{"formula": "Pt9As6Te2", "sg": "Fm-3m, cubic", "xc": "r2SCAN+rVV10", "bulk modulus K [GPa]": 122}
{"formula": "CdTiO3", "sg": "R3c", "xc": "r2SCAN meta-GGA", "shear modulus μ [GPa]": 67, "E [GPa]": 176, "experiment": "CdTiO3 (perovskite, Pnma): shear modulus = 98 GPa (isotropic aggregate value)"}
{"formula": "LaY23UMo3O48", "sg": "P1, triclinic", "xc": "r2SCAN meta-GGA", "calculated VBM–CBM gap [eV]": 1.98}
{"formula": "Sc4C3", "sg": "I-43d, cubic", "xc": "r2SCAN meta-GGA", "mean atomic volume [Å3/atom]": 13.3}
{"formula": "K9Al3H4F14", "sg": "P2_1/c, monoclinic", "xc": "r2SCAN meta-GGA", "crystal density [g/cm³]": 2.53, "decomposition energy ΔEd (compound minus competing phases) [meV/atom]": 13, "cohesive energy Ec [eV/atom]": 4.07}
{"formula": "Al23VTe13S23", "sg": "P1", "xc": "r2SCAN meta-GGA", "remark": "the magnetic order is undecided", "magnetic moment per atom [Bohr magnetons per atom]": 0.03}
{"formula": "Ti3WGe4Sb4", "sg": "P4/nmm, tetragonal", "xc": "r2SCAN meta-GGA", "bulk modulus K [GPa]": 117}
{"formula": "SnCl4 (tin tetrachloride)", "sg": "P2_1/c, monoclinic", "xc": "r2SCAN+rVV10", "ΔEf [eV/atom]": -1.18}
{"formula": "L10 MnGa", "sg": "P4/mmm", "xc": "r2SCAN meta-GGA", "mean atomic volume [Å3/atom]": 14.1}
{"formula": "BiSeCl (bismuth selenochloride)", "sg": "Pnma, orthorhombic", "case": "(101) face", "xc": "r2SCAN meta-GGA", "VBM depth below vacuum [eV]": 6.25}
{"formula": "Ba2HgTe2", "sg": "P4/nmm, tetragonal", "case": "(001) face", "xc": "r2SCAN+rVV10", "E_surf [J/m2]": 0.25}
{"formula": "Cs2Sr2W3O12", "sg": "P2_13, cubic", "case": "without spin polarization", "xc": "r2SCAN meta-GGA", "calculated minimum direct band gap [eV]": 5.17}
{"formula": "LiSrYMg3N4", "sg": "P3m1, trigonal", "xc": "r2SCAN meta-GGA", "mean atomic volume [Å3/atom]": 13.2}
{"formula": "BeCN2", "sg": "Cmc2_1, orthorhombic", "xc": "r2SCAN+rVV10", "crystal density [g/cm³]": 2.72, "decomposition energy ΔEd (compound minus competing phases) [meV/atom]": -106, "cohesive energy Ec [eV/atom]": 5.94}
{"formula": "InSiTe3", "sg": "R-3, rhombohedral", "xc": "HSE06+D3", "calculated VBM–CBM gap [eV]": 1.18}
{"formula": "Zn3Te2Se", "sg": "I-4m2, tetragonal", "case": "H(i)", "xc": "the study of a defect (r2SCAN, against HSE06's band edges)", "defect formation energy (DFE) with EF at the center of the band gap, under defect-favoring growth conditions [eV]": 1.98}
{"formula": "Sc2ZrCo3Si3", "sg": "Pnma, orthorhombic", "xc": "r2SCAN meta-GGA", "highest magnetic moment on any atom [μB]": 0.94, "μ0M [T]": 0.00, "spin polarization ratio at the Fermi energy (absolute value) [%]": 0.00, "energetic preference for ferromagnetism over the lowest-lying alternative ordering [meV per magnetic atom]": -33}
{"formula": "PbCuO2", "sg": "Imma, orthorhombic", "xc": "HSE06 hybrid DFT", "magnetic moment per atom [Bohr magnetons per atom]": 0.00}
{"formula": "TlScSiS4", "sg": "C2/m, monoclinic", "xc": "r2SCAN meta-GGA", "bulk modulus K [GPa]": 25}
{"formula": "TiSb2", "sg": "Pnma", "xc": "r2SCAN+rVV10", "magnetic moment per atom [Bohr magnetons per atom]": 0.00}
{"formula": "SrSn4S5", "sg": "I4/m, tetragonal", "xc": "r2SCAN+rVV10", "magnetic moment per atom [Bohr magnetons per atom]": 0.00}
{"formula": "LiCuBeAl2S5", "sg": "P21", "xc": "r2SCAN meta-GGA", "remark": "or more", "mh* along the heaviest direction [m₀]": 50}
{"formula": "Sc7Co12Ni5", "sg": "P-43m, cubic", "case": "neutral V(Ni)", "xc": "r2SCAN meta-GGA", "change in total cell magnetization due to one vacancy [μB]": -1.5}
{"formula": "NiAs-type barium oxide", "sg": "P6_3/mmc, hexagonal", "xc": "r2SCAN, for its lowest face", "surface energy γ [J/m2]": 0.63, "ionization potential of the surface [eV]": 3.13}
{"formula": "PtTe6", "sg": "R-3", "case": "(10-11) surface", "xc": "r2SCAN+rVV10", "E_surf [J/m2]": 0.39}
{"formula": "RaCuO2", "sg": "P4_2/mmc, tetragonal", "case": "ion: O, by: vacancy, directions: 3", "xc": "a search for hops corrected in HSE06 (with a learned potential, which alone relaxed some or all structures)", "remark": "here with no correction for the supercell's size", "V_O diffusion barrier E_mig for transport in all three directions at the HSE06 level [eV]": 0.38}
{"formula": "Ba4Nd2Cu5TaO14", "sg": "P4/mbm, tetragonal", "case": "(001) face", "xc": "r2SCAN meta-GGA", "E_surf [J/m2]": 1.37}
{"formula": "Ta6RhS2", "sg": "I4/mmm, tetragonal", "xc": "rev-vdW-DF2", "ΔEf [eV/atom]": -0.50}
{"formula": "HgZn2BeTe4", "sg": "I-42m", "case": "(102) surface", "xc": "r2SCAN+rVV10", "VBM depth below vacuum [eV]": 5.38}
{"formula": "CaSiF6 (calcium hexafluorosilicate)", "sg": "P-1, triclinic", "xc": "r2SCAN meta-GGA", "bulk modulus K [GPa]": 59}
{"formula": "Cd4In5Ga3S16", "sg": "R-3m, rhombohedral", "xc": "r2SCAN meta-GGA", "mean atomic volume [Å3/atom]": 22.1}
{"formula": "Lu2S3 (lutetium sulfide)", "sg": "Fddd, orthorhombic", "xc": "r2SCAN meta-GGA", "mean atomic volume [Å3/atom]": 24.0}